Simulation summary

[r²SCAN+rVV10] tetragonal Bi2 Cs1 Mg1 Pt5 [P4/mmm]: density = 12.52 g/cm³, E_hull (compound itself excluded from the hull) = -6 meV/atom, cohesive energy = 4.73 eV atom⁻¹, density of states at the Fermi level = 0.49 per eV per atom
[r²SCAN+rVV10] tetragonal Ba1 F1 Mg1 Sb1 [P4/nmm]: density = 4.90 g/cm³, E_hull (compound itself excluded from the hull) = -33 meV/atom, cohesive energy = 4.15 eV atom⁻¹